Q: What does LDA (VWN) give for MgCo2AsP (Fmm2)?
A: The density of states within about 0.4 eV of the Fermi level is 0.627 states/eV per atom.